| crystal | space group | functional | NLO coefficient d_powder [pm/V] | largest second-harmonic generation d coefficient for all-parallel polarisations [pm/V] | Miller's delta [pm/V] |
|---|---|---|---|---|---|
| CaBiO₃ | R3 | r2SCAN | 11.7 | 17.6 | 0.229 |
| Ag2ZnSiS4 | Pc | r2SCAN | 7.39 | 14.5 | 0.066 |
| NaZn(CO₃)(OH) | Pc | r2SCAN | 1.26 | 1.89 | 0.320 |
| ZnSc₂GeO₆ | R3 | r2SCAN | 2.31 | 3.16 | 0.066 |
| Lu₃AlO₆ | Cmc2₁ | r2SCAN | 0.51 | 0.89 | 0.024 |
| Ag₃PSe₄ | Pmn2₁ | r2SCAN | 14.4 | 21.6 | 0.038 |
| BaTeS₂ | Imm2 | r2SCAN | 6.47 | 15.2 | 0.061 |
| BiGeSbO₆ | P312 | r2SCAN | 0.48 | 0.69 | 0.010 |